First-principles data

According to B3LYP-D4/C-PCM, the second transition state in the aqueous cleavage of the Si-O bond of Si(OH)3-OH by H3PO4 (1 further explicit water, etchant at 1 mol/L, associative path; at this point: H transfer) has a Si-O distance (bond to the leaving group) of 1.748 Å and a magnitude of the imaginary frequency of 271 cm-1. At the B3LYP-D4/C-PCM level, the second transition state in the aqueous cleavage of the Si-O bond of SiF3-OAl(OH)3⁻ (a cluster model of a silicate of Al) by HF (3 further explicit waters, etchant at 1 mol/L, associative path; at this point: 2 H transfers) shows a Si-O distance (bond to the leaving group) of 1.661 Å and a magnitude of the imaginary frequency of 388 cm-1. According to ωB97X-D3(BJ), the gas-phase protolysis Si(OCH3)(OH)3 + H2O → Si(OH)4 + CH3OH has a Si-O distance (reacting bond in the first reactant) of 1.63 Å, a Si-O Mayer bond order (reacting bond in the first reactant) of 1.20, a Hirshfeld charge on the Si in the first reactant of 0.56 e, a H-O distance (reacting bond in the second reactant) of 0.96 Å and a H-O Mayer bond order (reacting bond in the second reactant) of 1.00. According to B3LYP-D4/C-PCM, the second transition state in the aqueous cleavage of the Si-O bond of SiF3-OSiH3 (a cluster model of SiO2) by OH⁻ (1 further explicit water, etchant at 1 mol/L, associative path; at this point: Si-O breaks and H transfer) has a Si-O distance (bond to the leaving group) of 2.589 Å and a magnitude of the imaginary frequency of 180 cm-1.